{"compound": "KSbSe2", "space_group": "Pm", "method": "r2SCAN+rVV10", "net magnetization [μ_B/atom]": 0.00}